Calculated properties

We ran optB88-vdW//rev-vdW-DF2 on the H-transfer step from adsorbed CH3CC to the Mo(110) surface, CH3CC* → CH2CC* + H* (remark: not checked against measurements) and found that its surface reaction energy ΔE, each adsorbate in its own cell is 0.20 eV.
When the reaction RuO(dmbd)* → RuO* + dmbd* on Ru(10-11) (dmbd: 2,3-dimethylbutadiene) is calculated with optB88-vdW//rev-vdW-DF2 (remark: this method puts whole depositions too far uphill), the surface reaction energy ΔE, each adsorbate in its own cell is -0.19 eV.